Calculated properties

Task: estimate the Boltzmann transport with scattering in proportion to the density of states (r2SCAN's bands fitted to HSE06's, with spin-orbit coupling) result for chalcopyrite AgInS2 (temperature: 600, bands: hse06, doping: 19).
Answer: Seebeck coefficient α at 600 K for 10¹⁹ cm⁻³ electron doping with relaxation time τ ∝ 1/DOS -123 μV K⁻¹ and thermoelectric power for 10¹⁹ holes/cm³ at 600 K in the DOS scattering model 322 μV K⁻¹

Q: What does Boltzmann transport with scattering in proportion to the density of states (r2SCAN's bands fitted to HSE06's, with spin-orbit coupling) give for orthorhombic In2Te2S in No. 44 (temperature: 600, bands: hse06, doping: 19)?
A: The Seebeck coefficient α at 600 K for 10¹⁹ cm⁻³ electron doping with relaxation time τ ∝ 1/DOS is -114 μV K⁻¹ and the thermoelectric power for 10¹⁹ holes/cm³ at 600 K in the DOS scattering model is 236 μV K⁻¹.